We ran GGA-PBEsol on the (11-20) surface plane of intermetallic NiAgCu<sub>2</sub>Al<sub>6</sub> (No. 156) (film 4.1 angstroms in thickness) and found that its density of states within about 0.2 eV of the Fermi level is 0.351 states/eV per atom.
We ran r²SCAN on Ti3SnO (Cmcm) and found that its lattice constant a is 3.134 Å, its lattice constant b is 11.20 Å, its lattice constant c is 8.476 Å, its density is 6.212 g/cm³, its mean distance to the nearest neighbour is 2.243 Å and its mean distance from Ti to its 2 nearest neighbours is 2.112 Å.
We ran LDA on Cd5Hg3Se2Te6 (Pmm2) and found that its calculated gap between filled and empty levels is 0.000 eV.
We ran GGA-PBEsol on a neutral Se vacancy in Cd5S3Se2 (Immm) (30-atom cell, from the pure elements) and found that its defect formation energy is 1.74 eV.
We ran GGA-PBEsol on Ge substituting for Al in intermetallic TiTcPtAl (No. 216) (12.5% Ge doping) and found that its calculated gap between filled and empty levels is 0.000 eV.
When In<sub>5</sub>GaP<sub>2</sub>Sb<sub>4</sub> (No. 1) is calculated with HSE, the density of states within about 0.4 eV of the Fermi level is 0.037 states/eV per atom.
When intermetallic TiNi<sub>2</sub>Cu (No. 123) is calculated with GGA-PBEsol, the density of states within about 0.4 eV of the Fermi level is 0.526 states/eV per atom.
We ran HSE on intermetallic MnFeCo<sub>2</sub>Ni<sub>6</sub> (No. 11) and found that its largest spin moment on one atom is 3.922 μB.